Simulation summary

Compound & Method & Remark & Activation barrier from the separately adsorbed reactants [eV] \\
\hline
reaction MoCp2* + O* → Mo(Cp)* + cyclo[CH(O)CHCHCHCH]* on Mo(110) & RPBE//rev-vdW-DF2 & only an estimate, as no saddle converged & 1.92 \\
the reaction RuF5* + BH2* → RuF4* + BH2F* on Ru(0001) & rev-vdW-DF2 & this method missed its lab check; further bonds break past the saddle & 0.40 \\